Simulation summary

Task: estimate the HSE result for a film, in (11-20) orientation, of CuCo3 (parent-cubic {110} orientation, thickness of about 7 Å, with replacement of the outermost copper by palladium).
Answer: WF 4.34 eV

Task: estimate the GGA-PBEsol result for trigonal NiCo2Ru3(11-20) surface (P3m1, #156) (7.9 Å thin film).
Answer: specific surface energy 3.13 J/m2

Q: What does r²SCAN give for Sb substituting for As in BaScAs (P4/nmm) (1 in 8)?
A: The substitution energy E_sub is 0.62 eV.

Q: What does HSE give for trigonal Ce2N2Se(10-11) surface (P-3m1, #164) (12.1 Å thin film)?
A: The electron affinity is 1.34 eV.